Computed values

Formula & Symmetry & System & Theory & Result \\
\hline
HgZnSe2 & P63mc & P3m1 order with 50% unlike pairs & r2SCAN & density 6.759 g/cc; average nearest-neighbor distance 2.513 Å \\
lanthanum yttrium oxide & P3m1, no. 156 & - & PBE & density 6.018 g/cc; length of lattice vector a 3.812 Å; c-axis lattice parameter 6.047 Å \\
W2Ru2GeSi7 & Pm & - & PBEsol & density 8.640 g/cc; average nearest-neighbor distance 2.497 Å; length of lattice vector a 4.491 Å; unit-cell parameter b 4.525 Å; c-axis lattice parameter 7.936 Å; β (conventional cell) 91.08 deg \\
B$_6$N$_5$As & Cm, no. 8 & - & rev-vdW-DF2 & density 2.531 g/cc; average nearest-neighbor distance 1.500 Å; length of lattice vector a 13.15 Å; unit-cell parameter b 2.555 Å; c-axis lattice parameter 8.854 Å; β (conventional cell) 112.3 deg \\
Cs2AgYF6 & P4/mmm & P4/mmm order with 67% unlike pairs & LDA & density 5.216 g/cc; average nearest-neighbor distance 2.340 Å \\
InBNSb & Pmm2, no. 25 & - & rev-vdW-DF2 & density 5.765 g/cc; average nearest-neighbor distance 1.859 Å; length of lattice vector a 2.875 Å; unit-cell parameter b 6.084 Å; c-axis lattice parameter 8.608 Å; mean first-shell distance ⟨R⟩ for the In site 2.226 Å \\
Hf$_2$ZrSnSe$_8$ & P2/m, no. 10 & - & PBE+D3(BJ) & density 6.709 g/cc; average nearest-neighbor distance 2.683 Å; length of lattice vector a 6.541 Å; unit-cell parameter b 3.741 Å; c-axis lattice parameter 12.13 Å; β (conventional cell) 90.69 deg \\
HfV$_3$O$_8$ & Immm, no. 71 & - & PBE & density 5.962 g/cc; average nearest-neighbor distance 1.945 Å; length of lattice vector a 5.927 Å; unit-cell parameter b 6.526 Å; c-axis lattice parameter 6.615 Å; mean distance d$_{avg}$ of the 6 nearest atoms from the V site 1.946 Å \\